Calculated properties

Within rSCAN, ZrGe2Si3N8 (space group C2) is found to have a mean atomic volume of 11.0 Å^3/atom.
Within GW (G0W0@PBE), cubic CsPbCl3 (-1.6% biaxial strain in the (111) plane) is found to have a theoretical band gap of 3.09 eV.